DFT results

According to r2SCAN+rVV10, Cs2RbMg3F9 [R-3m, rhombohedral] has a Wulff shape elongation of 1.54, an equilibrium morphology flatness of 1, a percentage of total facet area from the dominant form in the equilibrium morphology of 59 %, a Wulff-averaged surface energy of 0.51 J m⁻², a formation energy of a 5 nm nanoparticle of -3.487 eV per atom and a sphericity of the Wulff shape of 0.89.

At the DFT (r2SCAN) level, Y2Sc2HfN5 [R-3m, rhombohedral] shows an E_form of -2.04 eV per atom.

At the r2SCAN+rVV10 level, Ta3MoS6(11-24) surface [P63/mcm, hexagonal] shows a surface energy of 1.52 J m⁻².

At the r2SCAN+D4 level, FrLi3Al8Sb4Te8 [I-4m2, tetragonal] shows an elastic shear modulus of 19 GPa and a modulus of elasticity in tension of 48 GPa.

According to r2SCAN+rVV10, against HSE06's band edges, a Zr-for-In substitution in InSnF7 [P21, monoclinic] has a donor CTL below the CB minimum of 0.45 eV and a distance of the deepest charge transition level from the closer band edge of 0.45 eV.

At the DFT (r2SCAN) level, RePt3 [R-3m] shows a net magnetic moment μ of 0.00 μ_B/atom.

According to DFT (r2SCAN), W2P [Pnma, orthorhombic] has a net magnetic moment μ of 0.00 μ_B/atom.

At the DFT (r2SCAN) level, Hf16Zr7Ge8MoO64 [P-42m] shows an atomic volume of 10.8 Å3/atom.